{"formula": "bare α-quartz SiO2(0001), closed by siloxane bridges", "case": "surface O atom (bonded to 2 Si; 0.1 Å below the surface's top heavy atom; one of 21 alike)", "xc": "r²SCAN on r²SCAN+rVV10 geometries", "initial-state Bader charge of O (no core hole) [e]": -1.60, "Bader charge of O with the core hole (hole charge included) [e]": -0.88, "max–min spread in initial-state O 1s chemical shifts among like atoms [eV]": 0.14}